Simulation summary

Compound & Symmetry & Case & Method & Remark & Result & experimental value \\
\hline
Ag3 As2 K3 & R-3m, No. 166 & point defect Gd$_\text{Ag}$, under the most favorable growth conditions for the defect & r2SCAN+rVV10 with HSE06 band edges & - & formation energy with Fermi level at valence band top (charge +2) 2.12 eV; formation energy with Fermi level at valence band top (charge +1) 2.44 eV; formation energy with Fermi level at valence band top (charge 0) 3.58 eV; formation energy with Fermi level at valence band top (charge -1) 5.44 eV & - \\
Cd$_{0.35}$Zn$_{0.65}$SnAs$_2$ & I-42d, No. 122 & random solid solution & r2SCAN+rVV10 & - & mixing energy 5.8 meV/atom; interaction parameter 0.103 eV per shared site; density 5.60 g/cm³; volume above Vegard's law 0.0 % & - \\
Cr1 Ga1 Nb1 O6 & P4$_2$nm, No. 102 & (100) surface, terminated by 3 O over GaCrNb & DFT-r2SCAN & - & surface energy 0.9 J/m² & - \\
Ca2NF & Fd-3m & (100) surface, ending in Ca over NF, from the bulk band edges & DFT-HSE06 & - & electron affinity 0.4 eV & - \\
zinc-blende SiGe & F-43m, No. 216 & As$_\text{Si}$-V$_\text{Si}$, ordered alloy & DFT-HSE06 & As_Si–v_Si(-1) can rearrange into a lower defect; As_Si–v_Si(-2) can rearrange into a lower defect & transition level above valence band (-1/-2) 0.75 eV; transition level below conduction band (-1/-2) 0.35 eV & - \\
Ga2 Ni6 Y3 & Im-3m, No. 229 & (110) surface, terminated by 2 Y over 5 Ni and, on the other side, terminated by Y$_2$Ni$_2$Ga$_2$ over 2 Y & DFT-r2SCAN & - & mean surface energy 1.47 J/m²; mean tensile surface stress averaged over directions 1.5 N/m & - \\
monoclinic HfO$_2$ & P2$_1$/c, No. 14 & La$_\text{Hf}$-W$_\text{Hf}$ & DFT-HSE06 & some electrons of La_Hf–W_Hf(-4) may be the host's own; some electrons of W_Hf(-3) may be the host's own & binding energy (positive if they attract) (La_Hf(-1) + W_Hf(-3) → La_Hf–W_Hf(-4)) 0.02 eV & - \\
8H-SiC & P6$_3$mc, No. 186 & - & DFT-r2SCAN & - & energy of formation -0.3 eV per atom & SiC (phase not stated): formation enthalpy -65.3 kJ/mol (298 K, marked uncertain) \\
Cu1 In1 Nd1 & P-62m, No. 189 & (10-10) surface, terminated by Nd over Cu & DFT-r2SCAN & - & surface energy 1.2 J/m² & - \\
O2 Pt1 & P6$_3$mc, No. 186 & point defect Pt$_\text{i}$, host decomposition products as atomic reservoirs & r2SCAN+rVV10 with HSE06 band edges & further charges may be stable & formation energy with Fermi level in mid gap 4.69 eV & - \\
2H-MoSe2 & P63/mmc & self-trapped hole & r2SCAN+rVV10 & The perfect crystal gains by a distortion that a defect or a carrier set off in another calculation, so it is probably unstable at 0 K, and these numbers are for the undistorted form; no self-trapped carrier was found & trapping energy 0.00 eV & - \\
Al1 As1 & - & - & r2SCAN with HSE06 band edges & - & p type limit above valence band -0.33 eV; n type limit below conduction band -0.57 eV & - \\